{"compound": "AgCu2", "space_group": "P-3m1", "system": "(10-10) surface, 4.7 Å film", "method": "DFT (LDA)", "density of states within about 0.2 eV of the Fermi level [states/eV per atom]": 0.393}
{"compound": "LiIrGa2", "system": "thin (110)-oriented layer, ca. 8 Å thick", "method": "DFT-PBEsol", "density of states within about 0.2 eV of the Fermi level [states/eV per atom]": 0.400}
{"compound": "ZrNbCN(11-20) slab", "space_group": "R3m, rhombohedral", "system": "8.0 Å slab", "method": "DFT-PBEsol", "remark": "doubtful", "density of states within about 0.2 eV of the Fermi level [states/eV per atom]": 0.403}
{"compound": "PtSeTe(11-20) slab", "space_group": "P3m1, trigonal", "system": "7.8 Å slab", "method": "optB88-vdW", "density of states within about 0.2 eV of the Fermi level [states/eV per atom]": 0.713}
{"compound": "HfZrTiN3(11-20) slab", "space_group": "P3m1, trigonal", "system": "9.4 Å slab", "method": "optB88-vdW", "density of states within about 0.2 eV of the Fermi level [states/eV per atom]": 0.400}
{"compound": "B1 scandium(III) nitride", "method": "PBE+D2", "density of states within about 0.2 eV of the Fermi level [states/eV per atom]": 0.022}
{"compound": "B2 iron monoaluminide(110) slab", "system": "6.1 Å slab", "method": "DFT-r2SCAN", "density of states within about 0.2 eV of the Fermi level [states/eV per atom]": 0.799, "spin polarisation near the Fermi level [%]": -50.00, "largest spin moment on one atom [μB]": 2.596}
{"compound": "Ni2Cu5", "space_group": "C2/m", "method": "r²SCAN+rVV10", "density of states within about 0.2 eV of the Fermi level [states/eV per atom]": 0.494}
{"compound": "HfZr3(11-20) slab", "space_group": "P-6m2, hexagonal", "system": "7.9 Å slab", "method": "DFT-PBE", "density of states within about 0.2 eV of the Fermi level [states/eV per atom]": 0.980}
{"compound": "MoAl5(10-10) slab", "space_group": "P6322, hexagonal", "system": "4.3 Å slab", "method": "r²SCAN+rVV10", "density of states within about 0.2 eV of the Fermi level [states/eV per atom]": 0.613}
{"compound": "IrPt", "space_group": "C2/m", "system": "(100) surface, 13.5 Å film", "method": "rev-vdW-DF2", "density of states within about 0.2 eV of the Fermi level [states/eV per atom]": 1.399}
{"compound": "Mo3Al", "space_group": "Immm", "method": "DFT-r2SCAN", "density of states within about 0.2 eV of the Fermi level [states/eV per atom]": 0.698, "mean Fermi velocity [10⁵ m/s]": 4.038}
{"compound": "HfZr2N3(001) slab", "space_group": "Immm, orthorhombic", "system": "9.6 Å slab", "method": "DFT-PBEsol", "density of states within about 0.2 eV of the Fermi level [states/eV per atom]": 0.375}
{"compound": "Cu2Sb", "space_group": "P4/nmm", "system": "(001) surface, 12.3 Å film", "method": "WC", "density of states within about 0.2 eV of the Fermi level [states/eV per atom]": 0.404}
{"compound": "PtCoOSe(11-20) slab", "space_group": "R3m, rhombohedral", "system": "7.9 Å slab", "method": "revPBE", "density of states within about 0.2 eV of the Fermi level [states/eV per atom]": 0.687}
{"compound": "scandium monoselenide", "system": "thin (001)-oriented layer, ca. 8 Å thick, outermost scandium exchanged for lead", "method": "LDA+SOC", "density of states within about 0.2 eV of the Fermi level [states/eV per atom]": 0.378}
{"compound": "PbSnSb2(11-20) slab", "space_group": "R3m, rhombohedral", "system": "6.2 Å slab", "method": "DFT (LDA)", "remark": "doubtful", "density of states within about 0.2 eV of the Fermi level [states/eV per atom]": 0.485}
{"compound": "barium monosilicide", "space_group": "Cmcm, orthorhombic", "method": "rSCAN", "density of states within about 0.2 eV of the Fermi level [states/eV per atom]": 0.245}
{"compound": "NbWS2Se2", "space_group": "Cm, monoclinic", "system": "2D sheet, 1-layer slab", "method": "optB88-vdW", "density of states within about 0.2 eV of the Fermi level [states/eV per atom]": 0.531}
{"compound": "HfZrH4(010) slab", "space_group": "C2/m, monoclinic", "system": "3.5 Å slab", "method": "DFT (LDA)", "density of states within about 0.2 eV of the Fermi level [states/eV per atom]": 0.499}
{"compound": "WMoTe4", "space_group": "Pmn21", "system": "sheet, 3 layers", "method": "DFT (LDA)", "density of states within about 0.2 eV of the Fermi level [states/eV per atom]": 0.243}
{"compound": "rutile tungsten(IV) oxide(100) slab", "system": "5.0 Å slab", "method": "DFT-PBEsol", "density of states within about 0.2 eV of the Fermi level [states/eV per atom]": 0.527}
{"compound": "NbSiC2", "space_group": "P63mc, hexagonal", "method": "DFT-r2SCAN", "density of states within about 0.2 eV of the Fermi level [states/eV per atom]": 0.389}
{"compound": "Co3Pd2", "system": "thin (001)-oriented layer, ~8 Å slab cut parallel to the {210} planes of the cubic parent structure", "method": "LDA (VWN)", "density of states within about 0.2 eV of the Fermi level [states/eV per atom]": 1.216, "spin polarisation near the Fermi level [%]": -74.00, "largest spin moment on one atom [μB]": 1.917}